B1 In1 N2 (P-4m2, No. 115) was studied in DFT (PBEsol) (remark: doubtful: the cell and its end members may not have kept one structure), where its energy relative to the composition-weighted average of BN and InN in their F-43m forms equals 592.0 meV atom⁻¹.